MACE-MPA-0 (machine-learned potential) run on CuYS₂ in Pnma (remark: doubtful: it includes the strain energy of another functional's geometry) finished: E_form = -1.31 eV per atom
DFT-PBEsol run on Lu₄Ti₃O₁₂ in R3̄, at 16 GPa finished: electron effective mass = 1.28 m_0
PET-OMAD-S (machine-learned potential) run on LiInCl₄ in R3̄m, at 6 GPa finished: lowest zone-center optical phonon frequency (negative if imaginary) = -102.4 cm^-1
DFT-r2SCAN run on In2TeS in Fmmm, -1% biaxial strain in the (100) plane finished: strain energy per atom = 0.899 meV per atom, avg. in-plane stress (+ = tension) = -0.453 GPa